First-principles data

With PBE, we obtain for hexagonal silicon(IV) oxide in P6<sub>4</sub>22 (biaxial ε<sub>∥</sub> = +1.5%, (0001) plane) a CBM effective mass of 0.52 m₀. Experimentally, SiO2 (amorphous) has an electron mass of 0.5 m_e (film, tunnelling effective mass, thermally grown thin oxide, Fowler-Nordheim tunnelling).
Calculations on chalcopyrite-type zinc silicon diphosphide with PBE (remark: doubtful) yield a CBM effective mass of 0.36 m₀. Experimentally, ZnSiP2 (I-42d) has an electron mass of 0.4 m_e (single crystal).
Calculations on tetragonal SnZn<sub>4</sub>SiO<sub>8</sub> in I-4 with PBEsol yield a CBM effective mass of 0.25 m₀.
Calculations on In3AlP2As2 in R3m (on the lattice of Ga3AlP2As2) with PBE yield a CBM effective mass of 0.33 m₀.
With rSCAN, we obtain for tetragonal TaAlSn<sub>2</sub>O<sub>6</sub> in P4/mmm (remark: doubtful) a CBM effective mass of 0.43 m₀.
With PBE, we obtain for trigonal yttrium oxyselenide in P-3m1 (uniaxial strain ∥ [0001]: -2%) a CBM effective mass of 0.65 m₀.
With LDA, we obtain for trigonal ScGe<sub>2</sub>SbTe<sub>5</sub> in P3m1 (remark: doubtful: the gap is so narrow that the bands may be inverted) a CBM effective mass of 0.19 m₀.
Calculations on tetragonal PbHfBa<sub>2</sub>O<sub>6</sub> in I4/m with optB88-vdW yield a CBM effective mass of 0.36 m₀.
Calculations on tetragonal cobalt(II) niobate in P4<sub>2</sub>/mnm with PBE+U yield a CBM effective mass of 1.80 m₀.
Calculations on kalsilite (AlKSiO<sub>4</sub>) in P6<sub>3</sub> with PBEsol yield a CBM effective mass of 0.48 m₀.
Calculations on monoclinic Sn<sub>3</sub>GeO<sub>8</sub> in C2/m with PBE yield a CBM effective mass of 0.16 m₀.
With LDA, we obtain for marcasite-type FeP2 in Pnnm (+3% biaxial strain in the (001) plane) (remark: doubtful: the gap is so narrow that the bands may be inverted) a CBM effective mass of 0.95 m₀.
With PBE+D3(BJ), we obtain for KF in Fm-3m a CBM effective mass of 0.55 m₀.
With PBEsol, we obtain for trigonal GaAlN<sub>2</sub> in P3m1 a CBM effective mass of 0.23 m₀.
With revPBE, we obtain for tetragonal Ga<sub>6</sub>P<sub>5</sub>As in P-4m2 (uniaxial strain ∥ [100]: +1%) a CBM effective mass of 0.32 m₀.
With LDA, we obtain for orthorhombic AlB<sub>5</sub>N<sub>6</sub> in Amm2 (P = 6 GPa) a CBM effective mass of 0.44 m₀.
With MS2, we obtain for antifluorite disodium telluride a CBM effective mass of 0.25 m₀.
Calculations on CdI2-type magnesium diiodide in P-3m1 (biaxial ε<sub>∥</sub> = +2.4%, (0001) plane) with PBE+D3 (remark: doubtful) yield a CBM effective mass of 0.50 m₀.
With PBE, we obtain for BaSrCd4As4 in P-3m1 (at 2 GPa) (remark: doubtful: the gap is so narrow that the bands may be inverted) a CBM effective mass of 0.04 m₀.
With GFN1-xTB (tight binding), we obtain for orthorhombic MoWS<sub>4</sub> in Pmma (P = 3 GPa) a CBM effective mass of 1.07 m₀.
With WC, we obtain for monoclinic InSc<sub>5</sub>N<sub>6</sub> in P2/m a CBM effective mass of 0.25 m₀.
With r2SCAN+D3(BJ), we obtain for orthorhombic bromine(III) fluoride in Cmc2<sub>1</sub> a CBM effective mass of 1.44 m₀.
With PBEsol, we obtain for Ba3B2N4 in P212121 (+0.8% biaxial strain in the (001) plane) (remark: doubtful) a CBM effective mass of 2.22 m₀.
With rev-vdW-DF2, we obtain for W3MoSe5Te3 in P3m1 (+4.5% shear strain between [11-20] and [0001]) (remark: doubtful) a CBM effective mass of 0.48 m₀.